Q: What does r2SCAN+U shifted to the HSE06 gap give for tetragonal TaTi<sub>2</sub>O<sub>6</sub> (P4<sub>2</sub>nm, #102)?
A: The computed onset above band gap is 0.36 eV, the onset of direct absorption at 10 per μm is 2.15 eV and the efficiency of an ideal solar cell 0.5 μm thick by direct absorption is 18.0 %.

Q: What does r2SCAN give for orthorhombic Ag<sub>3</sub>Sr<sub>4</sub>Ge (Pmm2, #25)?
A: The shear modulus is 15.8 GPa, the Young's modulus is 40.8 GPa, the Poisson ratio is 0.29, the density is 4.97 g/cm³, the hydrostatic bulk modulus is 31.7 GPa and the universal anisotropy index is 0.26.

Task: estimate the r2SCAN+U shifted to the HSE06 gap result for tetragonal strontium iron niobate (P4/mmm, #123).
Answer: onset of direct absorption at 1 per μm 3.64 eV, computed onset above band gap 0.56 eV, onset of direct absorption at 10 per μm 4.12 eV, direct absorption at 589 nm 0.00 per μm and efficiency of an ideal solar cell 0.5 μm thick by direct absorption 0.7 %

Q: What does r2SCAN give for monoclinic CrInS<sub>2</sub> (Cm, #8)?
A: The electron mass (along b) is 0.55 m_e, the electron mass (at 32° from c) is 3.3 m_e and the electron mass (at 18° from [101]) is 5.6 m_e.

Q: What does r2SCAN give for Pd2PtGa (Fmmm)?
A: The colour CIELAB (L*) is 83, the colour CIELAB (a*) is -2, the colour CIELAB (b*) is 3 and the colour CIELAB (C*) is 4.

Task: estimate the r2SCAN result for orthorhombic NiFeLa<sub>2</sub>Si<sub>4</sub> (Amm2, #38).
Answer: largest spin moment within a sphere 2.08 μB

Task: estimate the r2SCAN+rVV10 result for tetragonal ordered Rb<sub>0.2</sub>K<sub>0.8</sub>I (I4/mmm, #139).
Answer: electron effective mass 0.34 m_e

Task: estimate the r2SCAN result for orthorhombic GaTa<sub>3</sub>Si (Cmmm, #65).
Answer: permittivity at 633 nm (ε1) 3.6 and permittivity at 633 nm (ε2) 21

Task: estimate the r2SCAN result for MoRu5Ga4 (P4/mmm).
Answer: bulk modulus 237 GPa

Task: estimate the r2SCAN+rVV10 result for In15Bi4Sb (P4/mmm).
Answer: mean Bader basin volume (In) 25.9 Å³, mean Bader basin volume (Bi) 32.1 Å³ and mean Bader basin volume (Sb) 31.5 Å³

Q: What does r2SCAN+U give for monoclinic FeNiMgLaO<sub>6</sub> (Pc, #7)?
A: The mean Bader basin volume (La) is 16.4 Å³, the mean Bader basin volume (Mg) is 5.2 Å³, the mean Bader basin volume (Ni) is 7.9 Å³, the mean Bader basin volume (Fe) is 6.5 Å³ and the mean Bader basin volume (O) is 11.8 Å³.

Task: estimate the r2SCAN result for monoclinic InIr<sub>2</sub>Ca<sub>2</sub> (C2/c, #15).
Answer: wavelength (dip in reflectance) 690 nm and reflectance (dip in reflectance) 45 %

Task: estimate the r2SCAN result for tetragonal Ir<sub>2</sub>SrSb<sub>2</sub> (P4/nmm, #129).
Answer: volume 22.1 Å³/atom

Q: What does r2SCAN give for orthorhombic Pd<sub>2</sub>La (Cmcm, #63)?
A: The reflectance (450 nm) is 48 %, the reflectance (550 nm) is 44 %, the reflectance (633 nm) is 45 % and the reflectance (650 nm) is 45 %.

Q: What does r2SCAN give for orthorhombic AlSr<sub>3</sub> (Pnma, #62)?
A: The computed band gap is 0.00 eV.

Task: estimate the HSE06 result for monoclinic Pb<sub>2</sub>TlCl<sub>5</sub> (P2<sub>1</sub>/c, #14).
Answer: computed least direct gap 4.18 eV, computed band gap with spin-orbit coupling 3.68 eV and computed least direct gap with spin-orbit coupling 3.68 eV

Q: What does r2SCAN+SOC give for Mg6SeS5 (C2/m)?
A: The valence split off energy is 0.17 eV, the valence spin splitting is 0.00 meV, the valence spin splitting coefficient α is 0.00 eV Å, the conduction spin splitting is 0.00 meV and the conduction spin splitting coefficient α is 0.00 eV Å.

Q: What does r2SCAN give for orthorhombic WIn<sub>2</sub>O<sub>6</sub> (Pnnm, #58)?
A: The electron density of states mass is 1.7 m_e, the effective density of conduction states at 300 K is 5.5e+19 per cm³, the distance to the next conduction band is 0.00 eV, the hole mass is 6.0 m_e, the hole density of states mass is 11 m_e and the effective density of valence states at 300 K is 9.5e+20 per cm³.

Q: What does r2SCAN+rVV10 give for monoclinic Np<sub>2</sub>PaTl<sub>2</sub>Se<sub>6</sub> (C2/m, #12)?
A: The sizes of spin moments (with spin-orbit coupling, Pa) is 0.93 μB and the sizes of spin moments (with spin-orbit coupling, Np) is 3.55 μB.

Q: What does r2SCAN give for triclinic Ag<sub>2</sub>RuLa<sub>8</sub>C (P-1, #2)?
A: The nearest neighbours (La–C) is 2.62 Å, the nearest neighbours (La–Ru) is 2.77 Å and the nearest neighbours (La–Ag) is 3.24 Å.

Q: What does r2SCAN give for CeIrSi3 (I4mm)?
A: The mean Bader basin volume (Ce) is 19.3 Å³, the mean Bader basin volume (Ir) is 25.0 Å³ and the mean Bader basin volume (Si) is 14.6 Å³.

Task: estimate the r2SCAN result for Y2ScRu (Imm2).
Answer: resistivity times mean free path along worst axis 25.5 ×10⁻¹⁶ Ω m²

Task: estimate the r2SCAN result for ZrRhIrGa (I-4m2).
Answer: states at Fermi level with spin-orbit coupling 0.24 per eV per atom

Task: estimate the r2SCAN result for tetragonal AgPd<sub>12</sub>Hf<sub>3</sub> (P4/mmm, #123).
Answer: absorption of a small sphere in water (400 to 700 nm) 8.7 μm²/μm³ and absorption of a small sphere in water (700 to 1350 nm) 4.0 μm²/μm³

Q: What does r2SCAN give for orthorhombic SnZn<sub>2</sub>La<sub>2</sub> (Cmmm, #65)?
A: The field gradient Vzz (La) is 15.5 ×10²¹ V/m², the field gradient's asymmetry (La) is 0.08, the quadrupole coupling size (La) is 77.2 MHz, the highest NQR line (La) is 16.5 MHz, the field gradient Vzz (Zn) is -3.75 ×10²¹ V/m² and the field gradient's asymmetry (Zn) is 0.81.

Q: What does r2SCAN give for hexagonal SnCo<sub>3</sub>Sc<sub>2</sub> (P6<sub>3</sub>/mmc, #194)?
A: The formation energy is -0.34 eV/atom.

Q: What does r2SCAN give for orthorhombic SnGaLa<sub>4</sub>O (Cmcm, #63)?
A: The computed band gap is 0.00 eV.

Q: What does r2SCAN+U give for Tl3CdFe2F9 (C2)?
A: The volume is 15.4 Å³/atom.

Task: estimate the r2SCAN+U result for orthorhombic CoYb<sub>2</sub>BaO<sub>5</sub> (Pnma, #62).
Answer: mean Bader basin volume (Ba) 22.3 Å³, mean Bader basin volume (Yb) 11.9 Å³, mean Bader basin volume (Co) 9.6 Å³ and mean Bader basin volume (O) 12.9 Å³

Q: What does r2SCAN give for hexagonal AlZn<sub>2</sub>Mg<sub>5</sub> (P6<sub>3</sub>/mmc, #194)?
A: The states at the Fermi level per eV per atom of its element (Zn 3d) is 0.005 and the states at the Fermi level per eV per atom of its element (Al 3p) is 0.20.

Q: What does r2SCAN+SOC give for C11H18O4 (P-1)?
A: The valence spin splitting is 0.00 meV, the valence spin splitting coefficient α is 0.00 eV Å, the conduction spin splitting is 0.00 meV and the conduction spin splitting coefficient α is 0.00 eV Å.

Q: What does r2SCAN give for tetragonal AgY<sub>2</sub>La (P4mm, #99)?
A: The mean Bader charge (La) is 0.51 e, the mean Bader charge (Y) is 0.60 e and the mean Bader charge (Ag) is -1.56 e.